rutile TiO2, interstitial C diffusion, q=+4 by RPA+ on r2SCAN's orbitals (remark: this method missed its lab check) → migration barrier (along [0 0 1]) 0.88 eV
corundum Al2O3, interstitial Ar diffusion, q=0 by r2SCAN (remark: The lowest form's or the saddle's largest moves, in the smaller cell and then in HSE06, add up to over 0.8 Å, so HSE06's value is less sure) → migration barrier (within the (0 0 1) plane) 1.22 eV, upper bound on the migration barrier (in all three dimensions) 2.59 eV
wurtzite GaN, interstitial Ge diffusion, q=+2 by RPA+ on r2SCAN's orbitals (remark: this method missed its lab check) → migration barrier (within the (0 0 1) plane) 0.79 eV
zincblende AlAs, interstitial O diffusion, q=0 by r2SCAN (remark: The program warned of excitonic_instability at the lowest form or on the highest hop, so an electronic state may not be the lowest) → migration barrier (in all three dimensions) 1.38 eV